We ran HSE on a nanosheet of GeBi2Te4 [#160] (1 layer) (remark: doubtful) and found that its valence band maximum below the vacuum level is 4.83 eV.
We ran HSE on a nanosheet of Sn3PbS2Se2 (remark: doubtful: the step to a band edge, which was taken from another method's bands, may not hold here) and found that its valence band maximum below the vacuum level is 4.71 eV.